| compound | space group | case | theory | remark | result |
|---|---|---|---|---|---|
| stannite Cu$_2$ZnSiTe$_4$ | I$\bar{4}$2m | +2.4% (100) biaxial strain, out-of-plane dimension fixed | r²SCAN | without LO-TO splitting | highest-frequency Γ mode without LO–TO splitting 329 cm⁻¹ |
| Ca-Li compound CaLi | Pm$\bar{3}$m | - | r²SCAN | - | DOS near E$_F$ (about ±0.2 eV) 0.847 states/eV per atom; ⟨v$_F$⟩ 6.049 10⁵ m/s |
| strontium gold silicide (SrAu$_2$Si$_2$) | I4/mmm | in the SrCu$_2$Si$_2$ lattice | PBEsol | - | computed band-gap energy 0.0 eV |
| MgAs4O8 | P-1 | - | OFR2 | - | CBM effective mass 0.92 m_e |
| Ti-Cd compound TiCd$_2$ | P4/nmm | - | r²SCAN | doubtful | DOS near E$_F$ (about ±0.2 eV) 0.599 states/eV per atom |
| Ta-Ru compound Ta$_2$Ru | I4/mcm | - | MS-PBEl | doubtful: it includes the strain energy of another functional's geometry | formation energy from the elements -0.1 eV per atom |
| ordered SrMgSe$_{0.5}$S$_{1.5}$ | Pmm2 | - | PET-OMat-S (machine-learned potential) | - | incompressibility 50 GPa |
| SrMgS$_2$O$_8$ | R$\bar{3}$ | under biaxial strain of -1.5% in the (0001) plane | HISS | - | computed band-gap energy 9.6 eV |